Simulation summary

Crystal	Symmetry	Theory	Remark	Minimum optical phonon frequency ω_min at the Γ point (imaginary modes negative) [cm⁻¹]
orthorhombic Y6CoCu5	Immm	GGA-PBEsol	-	50.89
tetragonal TaMo6	I4/mmm	SevenNet-0 (machine-learned potential)	-	49.74
Sc4PdCu2Ga	R-3m	GGA-PBEsol	-	69.91
monoclinic CdPbAsP	Cc	PET-OMat-S (machine-learned potential)	-	41.13
cubic HfMnIrRh	F-43m	MACE-MPA-0 (machine-learned potential)	-	141.1
monoclinic ordered HfS0.2Se1.6Te0.2	Cm	rVV10	-	46.07
tetragonal CoPt8	I4/mmm	GGA-PBEsol	-	92.66
orthorhombic TaRu6Ga5	Cmmm	PET-MAD-S 1.6 (machine-learned potential)	-	101.5
orthorhombic ZrNiSi2	Cmcm	SevenNet-l3i5 (machine-learned potential)	-	91.73
orthorhombic Ag2ZnF5	Cmcm	GGA-PBEsol	-	26.14
SrSn2Se3	P-3m1	SevenNet-0 (machine-learned potential)	-	-30.95
tetragonal CaRuCoSi2	I-4m2	PET-OMat-S (machine-learned potential)	-	180.3
rhombohedral PtPd2Ni4	R3m	EAM (force field)	-	40.13
rhombohedral TaWMo4Al2	R-3m	GGA-PBEsol	-	93.07
TiTa2Ge2	P4/mbm	PET-MAD-S 1.6 (machine-learned potential)	-	96.95
tetragonal CrCo3	I4/mmm	r²SCAN	doubtful	213.9
orthorhombic HfSn2GeO8	Cmmm	GGA-PBEsol	-	84.12
rhombohedral Fe5Pt	R-3m	EAM (force field)	not the ground state	56.23
rhombohedral Hf2GaN	R-3m	PET-MAD-S 1.6 (machine-learned potential)	-	106.6
NaAlSe2	I-42d	GGA-PBEsol	-	55.58
CoAgCu2	R3m	PET-OMat-S (machine-learned potential)	-	62.23
tetragonal CaRh2GaGe	P4/nmm	PET-OMAD-S (machine-learned potential)	-	54.87
tetragonal La3Cu2	I4/mmm	MACE-MPA-0 (machine-learned potential)	-	45.35
rhombohedral CaZrO3	R-3	SevenNet-0 (machine-learned potential)	-	142.3